Computed values

formula, system, theory, mean length of its Ge-Si bonds to the surface (before the kick) [Å], length of its Ge-Ge bond to the surface (before the kick) [Å]
"Si0.5Ge0.5(100)-(2×1), with one H on each dimer atom, then modified (H replaced by F: 4.9 per nm²)", "recoil ejection of Ge from the surface, kick along the outward normal to the Ge atom, which has 2 Ge-Si and 1 Ge-Ge bonds to the surface and lies 2.62 Å below the highest atom, 1.22 nm² cell at 0 K", DFT (r2SCAN), 2.47, 2.51